Computed values

## Co3Al2Si (P4/mmm, #123), (1 0 3)-oriented surface, terminated by Co3Al2Si over Co3Al2Si
r2SCAN results
vacuum work function: 4.84 eV

## rutile zinc(II) fluoride (P4_2/mnm, #136), scandium substitutional on zinc, in the growth that favours it most
r2SCAN with HSE06 band edges results
remark: further charges may be stable
energy of defect formation with the Fermi level at the gap centre: -1.20 eV

## Sc3RuC4 (C2/m, #12), (0 0 1)-oriented surface, terminated by Sc over 2 C and Ru
r2SCAN results
vacuum work function: 2.49 eV

## BaYCuTe3 (Cmcm, #63), antisite yttrium on the copper sublattice, in the growth that favours it most
r2SCAN+rVV10 with HSE06 band edges results
remark: further charges may be stable
E_f(q = +2, E_F = E_VBM): 1.20 eV
E_f(q = +1, E_F = E_VBM): 2.25 eV
E_f(q = 0, E_F = E_VBM): 3.38 eV

## Ge4TeSe3 (R3m, #160), (11-20)-oriented surface, terminated by a half layer of Ge2Se2 over Ge2TeSe
r2SCAN+rVV10 results
E_surf: 0.36 J/m²

## Cr3Si-type Nb3Sb, (1 0 0)-oriented surface, terminated by a half layer of Nb over Nb2Sb
r2SCAN results
Δz of surface Nb (positive away from the slab center): -0.22 Å

## Al2BiSb (I-42d, #122), interstitial bismuth, in the growth that favours it most
r2SCAN+rVV10 with HSE06 band edges results
remark: further charges may be stable
energy of defect formation with the Fermi level at the gap centre: 3.24 eV

## Bi2HgO4 (C2/m, #12)
r2SCAN+rVV10 results
exfoliation energy: 37.9 meV Å⁻²
E_exf per atom: 120 meV/atom
ionization potential (IP) of the isolated layer: 5.50 eV

## CaMg2(SO4)3 (P6_3/m, #176), (11-20)-oriented surface, terminated by 2 O over 2 O, S and 2 S, from the bulk band edges
HSE06 results
E_vac − E_CBM: 2.61 eV

## Cd2SnSiP4 (I-4, #82), aluminum substitutional on tin, in the growth that favours it most
r2SCAN with HSE06 band edges results
E_f(q = +1, E_F = E_VBM): 1.05 eV
E_f(q = 0, E_F = E_VBM): 1.07 eV
E_f(q = -1, E_F = E_VBM): 1.10 eV

## C4H4CdN4O6 (P2_1/c, #14), (1 0 0)-oriented surface, terminated by a half layer of O over N, O, O, O, H, H, a half layer of O and H, from the bulk band edges
r2SCAN+rVV10 results
ionization potential: 7.69 eV

## InAl3Sb4 (P-43m, #215), (1 0 0)-oriented surface, terminated by In (out of InAl) over 2 Sb, from the bulk band edges
HSE06 results
ionization potential: 4.70 eV